Computed values

ZrSi (space group Pnma) / r2SCAN meta-GGA / permittivity at 633 nm (ε1) 1.6 / permittivity at 633 nm (ε2) 19
Al4Sr3Zn4 (space group I-43m) / r2SCAN meta-GGA / volume 23.1 Å³ per atom